Calculated properties

Task: estimate the HSE06 on r2SCAN geometries result for a Zn atom (bonded to 5 O; 2.49 Å from the defect) at interstitial H (charge -1; as a hydroxyl; nearest metals Zn at 2.4 Å, Zn at 2.5 Å, Zn at 2.6 Å, In at 2.6 Å and Ga at 2.8 Å) in amorphous InGaZnO4 (remark: such values missed their lab check; a learned potential made the glass; it may ionize in a larger cell; metals trap two of the electrons, and in HSE06 such forms are almost never as stable as charge +1).
Answer: ⁶⁷Zn quadrupolar coupling constant C_Q 14.6 MHz